| Crystal | Space group | System | Theory | Remark | Result |
|---|---|---|---|---|---|
| AlMoN2 | P-3m1 | at 6 GPa | PET-MAD-S 1.6 (machine-learned potential) | - | volume per atom 9.0 Å³/atom |
| K<sub>2</sub>PbCuCl<sub>6</sub> | Fm-3m | at p = 1 GPa | PBEsol | doubtful | D(E) averaged from about 0.2 eV below to about 0.2 eV above E<sub>F</sub> 0.158 states/eV per atom |
| Fe<sub>6</sub>PtPd<sub>5</sub> | P4/mmm | ε = -2.4% along [100], all other strain components zero | PBE | doubtful | energy relative to the unstrained structure 8.804 meV/atom |
| CuPbO<sub>2</sub> | P4mm | - | PBE | doubtful | D(E) averaged from about 0.2 eV below to about 0.2 eV above E<sub>F</sub> 0.252 states/eV per atom |
| CdZn<sub>3</sub>Te<sub>4</sub> | P3m1 | under biaxial strain of +1.2% in the (0001) plane | PBEsol | - | harmonic mean of the directional hole effective masses 0.218 m_e; energy relative to the unstrained structure 2.191 meV/atom; mean in-plane stress σ<sub>∥</sub> (positive = tensile) 1.076 GPa |
| ice VIII (H<sub>2</sub>O) | - | +1% biaxial strain parallel to (001), zero out-of-plane strain | PBE+D3(BJ) | doubtful | minimum distance from O to its nearest neighbors 0.990 Å; distance from oxygen to the furthest atom in its first coordination sphere 0.990 Å |
| Na<sub>2</sub>NiO<sub>2</sub> | I4/mmm | - | MACE-MPA-0 (machine-learned potential) | doubtful: it relaxed to a cell whose proportions differ from the given one's by over 8% | arithmetic mean of the Voigt and Reuss shear moduli 15.16 GPa; VRH-averaged elastic modulus E 39.52 GPa; energy per atom referenced to the Cmc21 structure 30.72 meV/atom; VRH Poisson's ratio 0.304; polycrystalline P-wave velocity 4.883 km/s; transverse wave speed c<sub>T</sub> in a polycrystalline solid 2.593 km/s |
| W<sub>3</sub>MoC<sub>4</sub> | Imm2 | - | MACE-MPA-0 (machine-learned potential) | - | volume per atom 10.3 Å³/atom |
| GaInAsSb | Pmm2 | under +6.75% shear between [100] and [010] | PBE | - | energy relative to the unstrained structure 7.523 meV/atom; shear stress component 1.211 GPa |
| VNb<sub>2</sub>N<sub>3</sub> | C2/m | - | PBEsol | - | calculated energy gap 0.00 eV |
| Sr3MgNb2O9 | P-3m1 | +1% uniaxial strain along [11-20] | PBE | - | average transverse strain -0.244 % |
| nitratine (NaNO<sub>3</sub>) | - | +1% axial strain in the [11-20] direction | PBEsol | - | electron effective mass 2.43 m_e |